DFT results

crystal; system; functional; remark; highest filled level relative to the vacuum (on the atom's side) [eV]; lowest empty level relative to the vacuum (on the atom's side) [eV]
lone Cr atom on a free-standing 1H-MoS2 sheet, one layer thick, with Re substituting for one Mo; where it lands, in a periodic sheet of 81 atoms; HSE06+rVV10 on r2SCAN+rVV10 geometries; -; -4.50; -3.92
one Fe atom on unsupported monolayer hexagonal BN containing a Stone-Wales defect; where it lands from above, in a periodic sheet of 72 atoms; r2SCAN+rVV10; the atom heals the defect; -4.13; -2.98
one Ni atom on defect-free freestanding single-layer GaSe; where it lands, in a periodic sheet of 64 atoms; r2SCAN+rVV10; -; -5.68; -3.68
one In atom on free-standing monolayer 1H-MoTe2 with one Mo vacancy; where it lands, in a periodic sheet of 62 atoms; r2SCAN+rVV10; -; -4.66; -4.29
single Ag atom on unsupported pristine trigonal-prismatic (1H) monolayer WSe2 at 2% equibiaxial tensile strain; where it lands, in a periodic sheet of 81 atoms; r2SCAN+rVV10; -; -4.30; -3.96
Co adatom on a free-standing 1T-HfS2 monolayer containing a single top-layer S vacancy; where it lands from above, in a periodic sheet of 47 atoms; r2SCAN+rVV10; the spin state depends on the k-mesh; -4.97; -4.86
one W atom on free-standing monolayer h-BN with a 21.8° tilt boundary of pentagons and heptagons, with N-N bonds; where it lands from above, in a periodic sheet of 96 atoms; HSE06+rVV10 on r2SCAN+rVV10 geometries; the cell has a second, opposite boundary; -4.34; -2.31
one ruthenium atom on a free-standing, defect-free hexagonal BN monolayer; where it lands, in a periodic sheet of 72 atoms; HSE06+rVV10 on r2SCAN+rVV10 geometries; -; -4.75; -2.45